[DFT (PBEsol)] RbAg3Se2 [P-3m1, trigonal]: stiffness matrix element C33 = 10.16 GPa, stiffness matrix element C44 = 10.50 GPa, νH = 0.245, polycrystalline longitudinal elastic wave velocity vl = 2.154 km s⁻¹, polycrystalline shear wave velocity = 1.252 km s⁻¹, Debye temperature from elastic constants = 133.3 K
[DFT (PBEsol)] PtNi2CuAl4 [P4mm, tetragonal]: stiffness matrix element C33 = 199.8 GPa, stiffness matrix element C44 = 106.7 GPa, νH = 0.342, polycrystalline longitudinal elastic wave velocity vl = 5.563 km s⁻¹, polycrystalline shear wave velocity = 2.725 km s⁻¹, Debye temperature from elastic constants = 390.9 K
[DFT (PBEsol)] Ti4CoGe3 [I4/mcm]: stiffness matrix element C33 = 297.9 GPa, stiffness matrix element C44 = 26.90 GPa, νH = 0.330, polycrystalline longitudinal elastic wave velocity vl = 5.942 km s⁻¹, polycrystalline shear wave velocity = 2.994 km s⁻¹, Debye temperature from elastic constants = 409.5 K
[DFT (PBEsol)] Ti5GeSb2 [I4/mcm, tetragonal]: stiffness matrix element C33 = 225.8 GPa, stiffness matrix element C44 = 49.48 GPa, νH = 0.281, polycrystalline longitudinal elastic wave velocity vl = 5.761 km s⁻¹, polycrystalline shear wave velocity = 3.181 km s⁻¹, Debye temperature from elastic constants = 409.7 K
[DFT (PBEsol)] Cs2NiPdC4N4Br2 [I4/mmm]: stiffness matrix element C33 = 28.74 GPa, stiffness matrix element C44 = 2.28 GPa, frequency of the highest optical mode at Γ in the computed cell = 2215 cm-1, largest on-site spin moment = 1.412 μ_B, formation energy referenced to the I4/mmm phases of CsNiC2N2Br and CsPdC2N2Br = -8.912 meV atom⁻¹, νH = 0.341
[DFT (PBEsol)] Hf2TiRh3 [P4/mmm, tetragonal]: stiffness matrix element C33 = 267.0 GPa, stiffness matrix element C44 = 53.19 GPa, νH = 0.402, polycrystalline longitudinal elastic wave velocity vl = 4.523 km s⁻¹, polycrystalline shear wave velocity = 1.833 km s⁻¹, Debye temperature from elastic constants = 245.1 K
[HSE12s] Ti4Ru5Al [P4/mmm, tetragonal]: stiffness matrix element C33 = 484.8 GPa, stiffness matrix element C44 = 106.2 GPa, νH = 0.271
[DFT (PBEsol)] LaRuFeP2 [I-4m2]: stiffness matrix element C33 = 119.2 GPa, stiffness matrix element C44 = 76.37 GPa, νH = 0.253, polycrystalline longitudinal elastic wave velocity vl = 5.612 km s⁻¹, polycrystalline shear wave velocity = 3.228 km s⁻¹, Debye temperature from elastic constants = 421.3 K
[DFT (PBEsol)] Y3Ir2In4 [P-6]: stiffness matrix element C33 = 109.5 GPa, stiffness matrix element C44 = 62.51 GPa, νH = 0.319
[hybrid DFT (HSE06)] Mg2RhAl3 [R-3m]: stiffness matrix element C33 = 230.2 GPa, stiffness matrix element C44 = 71.48 GPa, νH = 0.236
[DFT (r2SCAN)] Cs2KInBr4 [I4/mmm, tetragonal]: stiffness matrix element C33 = 34.05 GPa, stiffness matrix element C44 = 2.83 GPa, νH = 0.319, polycrystalline longitudinal elastic wave velocity vl = 2.492 km s⁻¹, polycrystalline shear wave velocity = 1.286 km s⁻¹, Debye temperature from elastic constants = 122.1 K
[DFT (PBEsol)] Ca2Cu2AsSb [P-6m2, hexagonal]: stiffness matrix element C33 = 70.46 GPa, stiffness matrix element C44 = 34.80 GPa, νH = 0.240, polycrystalline longitudinal elastic wave velocity vl = 4.679 km s⁻¹, polycrystalline shear wave velocity = 2.737 km s⁻¹, Debye temperature from elastic constants = 327.6 K